## diamond cubic Si [Fd-3m], interstitial Fe next to interstitial H, net spin 3 μB at charge +2 and 2 μB at charge +1, in a metastable form at charge +2
HISS results
remark: a real capture probably passes through an excited state; such barriers missed their lab check, and real ones can be far lower
nonradiative hole capture barrier in the Marcus approximation, charge state +1 before capture: 0.00 eV

## Ga2O3 in the amorphous phase, H atom (of a hydroxyl; nearest O at 0.968 and 2.42 Å; its O has Ga at 1.92 Å (which has 4 O), Ga at 1.93 Å (5 O)) at interstitial H (charge +1; as a hydroxyl; nearest metals Ga at 2.5 Å, Ga at 2.6 Å, Ga at 2.9 Å, Ga at 3.0 Å and Ga at 3.3 Å)
LAK on r2SCAN geometries results
remark: such values missed their lab check, which had only other elements; a learned potential made the glass
²H quadrupole coupling constant C_Q: 0.290 MHz
electric field gradient asymmetry parameter: 0.07

## an adlayer of atomic I on Si-terminated HfSi(210) (axes b < c < a), 1.07 nm² cell
r2SCAN+rVV10//rev-vdW-DF2 results
remark: not checked against measurements
integral formation energy per adsorbate at 6.5 nm⁻², referred to gaseous I2: -1.73 eV
integral formation energy per adsorbate at 7.5 nm⁻², referred to gaseous I2: -1.48 eV

## polar dissociation of gaseous C2F5CH2OH under electron impact (positive ion: rearranged CF3CF2CH2⁺, negative ion: OH⁻), parent molecule: 2,2,3,3,3-pentafluoro-1-propanol
r2SCAN-D4//ωB97X-D3(BJ) results
remark: not checked against measurements
thermochemical reaction threshold ΔE(0 K): 10.24 eV

## a-SiO2 terminated by OH at an areal density of 4.1 nm⁻², band of the antisymmetric Si-O stretch of O bonded to two Si (one mode per cell) at the reacting site after the step O-H* + Si(nPr)Cl3 → O-Si(nPr)Cl2* + HCl, 1.5 nm² cell
r2SCAN+rVV10 results
remark: not checked against measurements; one small patch, and a learned potential made the glass; the product may have lower forms
absolute IR intensity A per cell (E-field perpendicular to the surface): 200 km/mol

## amorphous HfO2 with 6.7 OH per nm², inhibitor layer of CF3COOH (bound by CF3COOH + OH* → C2O2F3* + H2O), 1.19 nm² cell
rev-vdW-DF2//r2SCAN+rVV10 results
remark: r2SCAN+rVV10 missed its lab check on layers' densities and losses; one patch of a glass that a learned potential made
reaction energy per molecule for raising the grafting density from 0 to 0.8 nm⁻²: -0.79 eV
reaction energy per molecule for raising the grafting density from 0.8 to 1.7 nm⁻²: -0.75 eV
reaction energy per molecule for raising the grafting density from 1.7 to 2.5 nm⁻²: -0.61 eV
reaction energy per molecule for raising the grafting density from 2.5 to 3.3 nm⁻²: -0.45 eV
reaction energy per molecule for raising the grafting density from 3.3 to 4.2 nm⁻²: -0.02 eV
reaction energy per molecule for raising the grafting density from 4.2 to 5 nm⁻²: 0.39 eV

## W (tungsten) [No. 229], unsupported (100) film with a thickness of 1.75 nm, made, 11 atomic layers, 300 K, current along [001]
RPBE on rescaled r2SCAN geometries results
remark: not checked against measurements
G_ball/W (ΔEF = -0.2 eV): 17.1 G₀/nm
G_ball/W (ΔEF = -0.1 eV): 15.5 G₀/nm
G_ball/W (ΔEF = +0.1 eV): 16.7 G₀/nm
G_ball/W (ΔEF = +0.2 eV): 16.4 G₀/nm

## the gas-phase ion-pair formation e⁻ + NiHF → NiH⁺ + F⁻ + e⁻
B2GP-PLYP-D3(BJ)//ωB97X-D3(BJ) results
remark: not checked against measurements
thermochemical reaction threshold ΔE(0 K): 9.53 eV

## Ti(NH2)F2(a) → Ti(NH2)F(a) + F(a) on TiN(100)-N/Ti
rev-vdW-DF2 results
r(Ti···F) of the scissile bond in the transition structure: 3.40 Å
imaginary frequency of the transition state (magnitude, rigid slab): 116 cm⁻¹
q_ads(TS), net Bader charge: -0.78 e
ΔZPE‡ (forward): -0.02 eV

## AlIr [No. 221], suspended 1.53 nm diameter [110]-oriented nanowire, 58 atoms per repeat, as Al29Ir29, 300 K, current along the wire
r2SCAN results
remark: not checked against measurements; magnetic here, unlike the bulk, perhaps spuriously; functionals differ widely on its moments; its moments gain little, and may vanish with more k-points; the k-mesh may miscount a channel
ballistic conductance: 10.2 G₀
Sharvin conductance per unit area: 0.429 ×10¹⁵ S/m²
area-normalized ballistic conductance relative to bulk: 1.40
bulk-normalized conductivity (CRTA, same τ as bulk): 0.596
relative contribution of the majority spin channel to the total ballistic conductance: 42 %

## dissociative attachment (e + SCl → S⁻ + Cl, gas phase)
r2SCAN-D4//ωB97X-D3(BJ) results
remark: not checked against measurements
thermochemical reaction threshold ΔE(0 K): 0.95 eV

## phosphosilicate glass (P/Si molar ratio 0.125, simulated as Si32P4O74), reaction P-O + HCl → P-Cl + H-O of one molecule with one P-O bond, at one 1.56 Å bond picked as typical, with the attacked P bonded to 4 O, and the leaving O to 1 P and 1 Si at an angle of 144° to the bond
PBE0-D3(BJ) on r2SCAN+rVV10 geometries results
remark: the glass is a bond-switching model; the highest of 2 saddles; a higher saddle may lie on the way
calculated E_LUMO − E_HOMO at Γ for the TS cell: 7.04 eV

## gas-phase dissociation GaBr3(OMe2) → GaBr2(OMe2) + Br
r2SCAN-D4//ωB97X-D3(BJ) results
remark: not checked against measurements
bond dissociation energy at 0 K: 3.72 eV

## perovskite BaTiO3 with 2 La for Ba and 1 Ba vacancy in 8 formula units, lowest arrangement found, stress-free, space group Cm, pseudocubic axes a ≤ b ≤ c
r2SCAN+rVV10 results
remark: not checked against measurements
unit-cell dimension a: 3.942 Å
unit cell parameter b: 3.954 Å
length of lattice vector c: 3.954 Å
unit-cell volume per formula unit (V/Z): 61.64 Å³
⟨B–X–B⟩ angle (B = octahedral cation, X = bridging anion): 171.6 deg
max. cell-angle deviation from 90°: 0.1 deg

## calcium and niobium co-doped GaN, rocksalt phase, at 4.17% and 2.08% of the cation sites, respectively, stress-free, one quasi-random Ga45Ca2NbN48 cell
HSE06 on r2SCAN+rVV10 geometries results
remark: this method missed its lab check
calculated band gap Eg (counting any defect levels): 1.8 eV

## HF adsorbed on bare Ir(111), coverage 0.98 per nm², intact
vdW-DF2 results
remark: the same calculation in r2SCAN+rVV10 missed its lab check
adsorption energy, negative when adsorption is favourable: -0.15 eV

## amorphous MoO3 surface bearing 4.1 OH groups per square nanometer, a model of the native oxide on Mo metal, inhibitor layer of butanal (bound by butanal → C4H8O*), 1.46 nm² cell
optB88-vdW//r2SCAN+rVV10 results
remark: r2SCAN+rVV10 missed its lab check on layers' densities and losses; one patch of a glass that a learned potential made; some protons have moved; this layer may not form
reaction energy per molecule for raising the grafting density from 0 to 0.7 nm⁻²: -0.66 eV
reaction energy per molecule for raising the grafting density from 0.7 to 1.4 nm⁻²: -1.07 eV
reaction energy per molecule for raising the grafting density from 1.4 to 2 nm⁻²: -0.88 eV
reaction energy per molecule for raising the grafting density from 2 to 2.7 nm⁻²: -0.43 eV
reaction energy per molecule for raising the grafting density from 2.7 to 3.4 nm⁻²: -0.55 eV
reaction energy per molecule for raising the grafting density from 3.4 to 4.1 nm⁻²: -0.48 eV

## a Si dangling bond (backed by two O and one Ge) with added Cl near the interface of SiO2 on Ge(001), 1.1 Å into the amorphous SiO2 from interface 2
HSE06 results
remark: one site in one model; the site was built around H, so may be tight; a lower structure may be missing; not checked against measurements
binding energy relative to an isolated Cl atom with the Fermi level at the Ge valence band maximum (positive = bound): 3.05 eV
binding energy referenced to a single Cl atom in vacuum (Fermi level midway between the Ge VBM and CBM, positive for exothermic binding): 3.39 eV
energy required to remove Cl as a free atom with EF at the bottom of the Ge conduction band: 3.72 eV

## H_i near the SiO2/Si-strained Si0.75Ge0.25(001) interface, 8.3 Å into the Si0.75Ge0.25 from interface 1, bonded to 1 Ge + 1 Si at charge +1, bonded to 1 Si at charge -1
TASK results
remark: one site in one model; the same calculation in HSE06 missed its lab check
+1/-1 CTL relative to the Si0.75Ge0.25 VBM: 0.32 eV

## a-In–Ga–Zn–O with cation ratio In:Ga:Zn = 1:3:2, O atom (neighbours Ga at 1.92 Å (which has 4 O), Ga at 1.92 Å (3 O), Zn at 2.00 Å (4 O), Zn at 2.03 Å (5 O); 2.89 Å from the defect) at an O vacancy (charge +1; the missing O was bonded to 1 In, 1 Ga and 1 Zn; nearest metals Zn at 1.7 Å, Ga at 1.9 Å, In at 2.6 Å, Ga at 3.0 Å and Ga at 3.0 Å)
r2SCAN results
remark: not checked against measurements; a learned potential made the glass; this form is never the stable one in HSE06
¹⁷O Fermi contact term: -47.6 MHz
principal ¹⁷O HFCC (smallest in magnitude): -37.4 MHz
¹⁷O hyperfine coupling Ayy (intermediate-magnitude principal value): -37.5 MHz
oxygen-17 principal hyperfine parameter A of largest magnitude: -67.8 MHz

## bare InAs(111)B-(2×2), reaction H2S(g) → SH* + H* (dissociative adsorption) at two atoms of one trimer (bare As and bare As), 1.92 nm² cell
r2SCAN+rVV10 results
remark: this method missed its lab check on barriers; other bonds change too
energy barrier of the reverse step: 0.25 eV

## polar orthorhombic (Pca21) ZrO2 with Ba on 3.12% of the cation sites and compensating vacancies on 1.56% of the O sites, (111) film at -1% biaxial strain, one quasi-random Zr31BaO63 cell, uniform polarization reversal with the polar and spacer layers swapping roles
r2SCAN results
remark: the same calculation in r2SCAN+rVV10 missed its lab check; real films switch at far lower fields
intrinsic switching field from the maximum slope of the energy path, forward: 8.7 MV/cm
Ec,int from the path's maximum slope, backward direction: 5.1 MV/cm

## LiCaSn [P-6m2], r2SCAN structure
PBEsol results
resistivity–mean free path product for transport along a, constant-λ approximation: 31.6 ×10⁻¹⁶ Ω m²
ρλ along the c axis at constant λ: 45.7 ×10⁻¹⁶ Ω m²
resistivity-mean free path product ρλ in the constant-λ approximation (from the orientationally averaged conductivity): 35.2 ×10⁻¹⁶ Ω m²

## reaction NbCp(CO)4* + H* → Nb(CO)4* + CpH* on Si-terminated NbSi2(10-12)
optB88-vdW//rev-vdW-DF2 results
remark: this method puts whole depositions too far uphill; the surface itself rearranges
reaction energy relative to isolated adsorbed species, without coadsorbate interactions: -0.61 eV